First-principles data

Ba-Ca compound Ba5Ca (P-62m), (10-10) surface, 12.8 Å thick layer by r²SCAN (remark: doubtful: the cells may differ in a second way, such as a distortion that only some of them made, so their differences needn't come from the stated change) => work function Φ 2.28 eV
Sc4Pd2Ag, (0001) film, about 15 Å thick (on the ordered crystal's own axes), with Er for the outermost Sc by PBEsol => work function Φ 2.38 eV
Ir-Pd-Ga compound Ir2PdGa3 (P4/mmm), (110) surface, 10.3 Å thick layer by WC => work function Φ 4.95 eV
BaSrPt2Ga2 (P-3m1), (11-20) surface, 8.7 Å film by r²SCAN => work function Φ 3.17 eV